Computed values

According to rev-vdW-DF2, the band of the Ge-Cl stretch of Cl bonded to Ge (one mode per cell) at the reacting site before the step Cl* + H* → HCl(g) (at neighbouring atoms of two dimers in one row (Ge-Cl and Ge-H)) on otherwise clean Si(001)-(2×1) surface (2.4 nm² cell) (remark: not checked against measurements) has an infrared intensity (per cell, field normal to the surface) of 15 km/mol.
At the PBEsol level, the band of the scissor of NH2 bonded to Si (4 modes per cell) at the reacting site after the step N-H* + HfCl4 → N-HfCl3* + HCl on α-cristobalite SiO<sub>2</sub>(101) surface with 4.9 NH<sub>2</sub>/nm² (1.6 nm² cell) (remark: not checked against measurements; one of several forms of this termination; the product may have lower forms; rough, from few k-points) shows an infrared intensity (per cell, summed over both in-plane directions) of 21 km/mol.